Crystal  Space group  System  Theory  Remark  Result
Os monomer at an A step, the kind with square microfacets, on Os(0001)  -  -  DFT-PBEsol  the same calculation in r2SCAN+rVV10 missed its lab check on barriers  hopping barrier on the upper terrace 0.920 eV; hopping barrier along the step's foot 1.851 eV; barrier for descending the step by exchange, from its upper edge 1.045 eV; Ehrlich-Schwoebel barrier by exchange (descent saddle less terrace saddle) -0.141 eV
hydroxylated m-ZrO<sub>2</sub>(-111) slab with 4.5 bridge-bonded OH per nm² of surface  -  surface O atom (bonded to 3 Zr, and to Hf of the adsorbate; 0.6 Å below the adsorbate-free surface's top heavy atom) beside reacted Hf(NEtMe)4 (turned into C12H33HfN4 (with H from the slab, on O and Zr)), adsorption density 0.75 nm⁻²  r2SCAN on r2SCAN+rVV10 geometries  other products may be lower  Bader charge of O (ground state) -1.38 e; Bader charge of O (with the core hole, counting its charge) -0.84 e
reaction Ru(EtCp)(dmpd)* + O* → Ru(dmpd)* + cyclo[C(CH2CH3)(O)CHCHCHCH]* on Ru(0001) precovered with 5.0 O per nm²  -  1.59 nm² cell, dmpd: 2,4-dimethylpentadienyl  harmonic transition-state theory on rev-vdW-DF2  this method missed its lab check on clean surfaces' barriers; a lower path, on which other bonds change too, may exist; DFT didn't follow the whole path; may be too fast, as any rise to the separated fragments isn't counted  log10 of the forward rate constant in s⁻¹ (200 °C, per site at unit coverages) -8.0; log10 of the forward rate constant in s⁻¹ (300 °C, per site at unit coverages) -4.3; log10 of the forward rate constant in s⁻¹ (400 °C, per site at unit coverages) -1.7
bare CoSi2(111), ending in a Si-Co-Si trilayer  -  C atom (bonded to H, N and C) of intact adsorbed pyrrole, coverage 0.91 per nm²  r2SCAN ΔSCF on r2SCAN+rVV10 geometries  its lab check passed, but had no case like this  core-level C 1s binding energy (from the Fermi level, calibrated to one measured line) 285.09 eV
free pair of neutral potassium and hafnium atoms  -  ΔE = E<sub>pair</sub> − ΣE_atom, lowest electronic state identified  scalar-relativistic LDA  not checked against measurements; lacks spin-orbit coupling, which matters here  interaction energy (1 Å apart) 139.4 eV; interaction energy (1.1 Å apart) 91.10 eV; interaction energy (1.2 Å apart) 60.71 eV; interaction energy (1.3 Å apart) 40.95 eV; interaction energy (1.4 Å apart) 27.86 eV; interaction energy (1.5 Å apart) 18.79 eV
Cu  Fm-3m  dissolved Al  DFT-r2SCAN  this method missed its lab check on differences between solutes  equilibrium activation energy of diffusion by vacancies, from its most stable site 1.87 eV
gas-phase dissociative ionization e⁻ + SiMe3(NC4H8) → SiMe3⁺ + NC4H8 + 2 e⁻  -  ligand: pyrrolidino  r2SCAN-D4//ωB97X-D3(BJ)  not checked against measurements  thermochemical threshold energy at 0 K 9.96 eV
(111) surface of silicon with one H atop every top-layer Si atom  -  etch step (*Si)3SiH + Br2(g) → (*Si)2SiHBr + *SiBr (Br2 breaking the Si-Si back bond), surface unit cell of 1.15 nm²  transition-state theory on HSE06-D3(BJ)//r2SCAN+rVV10 with a ωB97M-V cluster correction  r2SCAN+rVV10 missed its lab check on barriers; a lower path may exist  log10 of the rate of crossing the barrier in s⁻¹ (from the gas at 1 Torr, per free site, 25 °C) -16.0; log10 of the rate of crossing the barrier in s⁻¹ (from the gas at 1 Torr, per free site, 250 °C) -8.2; log10 of the rate of crossing the barrier in s⁻¹ (from the gas at 1 Torr, per free site, 600 °C) -3.9; log10 of the rate constant of crossing the barrier in s⁻¹ (from the adsorbed state, 25 °C) -8.1; log10 of the rate constant of crossing the barrier in s⁻¹ (from the adsorbed state, 250 °C) 0.7
amorphous Al2O3 with 7.2 OH per nm²  -  reaction C4H11OSi* + H* → C4H12OSi at a full inhibitor layer of butylsilane (bound by SiH3(nBu) + H* → SiC4H11* + H2; 2.7 per nm²), 1.11 nm² cell  transition-state theory on optB88-vdW//r2SCAN+rVV10  r2SCAN+rVV10 missed its lab check on layers' densities and losses; one patch of a glass that a learned potential made; the reference surface relaxed to a lower form; the slab has a lower form  Arrhenius activation energy of the forward reaction (250 °C) 0.32 eV; log10 of the rate constant of the forward reaction in s⁻¹ (250 °C) 9.9; log10 of the reverse rate constant in s⁻¹ (250 °C) 12.2; Arrhenius activation energy of desorption of the gaseous product (250 °C) 1.45 eV; log10 of the rate constant of desorption of the gaseous product in s⁻¹ (250 °C) 4.7
wurtzite CoO(0001) with 5.7 bridging OH per nm² (a model of cobalt's native oxide)  -  reaction MoCl5 → MoCl4* + Cl* at a full inhibitor layer of butanethiol (bound by BuSH + OH* → C4H9S* + H2O; 5.7 per nm²), 1.40 nm² cell, gas at 10 Pa  transition-state theory on optB88-vdW//r2SCAN+rVV10  not checked against measurements; a higher saddle may lie on the way; a surface atom is drawn up, over an unknown barrier; from a constrained structure, not a true saddle; its electronic state is in doubt; other bonds change too; the product can fall back, so it assumes a further step that takes 1 s; the top may be a constrained point on the way into the layer; this method nearly closes the oxide's gap; with estimated vibrations  log10 of the net rate per site in s⁻¹, ignoring competing reactions (250 °C) -16.1; log10 of the net rate per site in s⁻¹, ignoring competing reactions (400 °C) -12.6; log10 of the net rate per site in s⁻¹, ignoring competing reactions (550 °C) -11.0
Si-substituted Pca2₁ HfO<sub>2</sub>, 6.25% of cation sites  -  film orientation (001), biaxial strain -3%, one Hf<sub>30</sub>Si<sub>2</sub>O<sub>64</sub> SQS, switching path: uniform, polar ↔ spacer layer swap  HSE06 on r2SCAN+rVV10 geometries  -  computed band gap (at the transition state) 6.05 eV
Zr-substituted Pca2₁ HfO<sub>2</sub>, 25% of cation sites  -  fully relaxed (zero stress), one Hf<sub>24</sub>Zr<sub>8</sub>O<sub>64</sub> SQS realization, single ferroelectric domain, Voigt axes 1 ∥ long lattice vector and 3 ∥ P counted from fluorite  DFT-PBEsol  not checked against measurements  elastic constant C11 389 GPa; elastic constant C22 394 GPa; elastic constant C33 383 GPa; elastic constant C23 130 GPa; elastic constant C13 118 GPa; elastic constant C12 153 GPa